compound	symmetry	case	functional	substitution energy E_sub [eV]
tetragonal MgCu2SnTe4	I-42m, #121	In_Sn defect, site fraction 1/4	r²SCAN	-0.5